{"compound": "monoclinic LiCuF3", "space_group": "Cc, no. 9", "method": "r²SCAN shifted to the HSE06 gap", "long-wavelength limit of the optical refractive index n∞": 1.54, "optical dielectric constant": 2.37, "index of refraction at 589 nm": 1.56, "Δn(λ → ∞)": 0.046, "birefringence at 589 nm": 0.052, "Abbe value": 30}